DFT results

With r2SCAN+rVV10, we obtain for the ligand transfer F* + SiHCl(CH3)2 → Cl* + SiHF(CH3)2, which hands Cl to the added Zn atom (originally bonded to 5 F) on ZnF2(110) with one added ZnF2 unit (1.65 nm² cell) a r(Cl-Zn) at the TS, bond formed of 2.21 Å, a r(Si-F) at the TS, bond formed of 1.87 Å, a silicon-chlorine distance in the transition-state geometry, for the bond that breaks of 2.52 Å, a F-Zn interatomic distance at the saddle point, shorter of two bonds the reaction breaks of 2.03 Å, a r‡(F-Zn), longer of two cleaved bonds of 2.22 Å and a lower bound for the TS imaginary mode (magnitude) of 141 cm-1.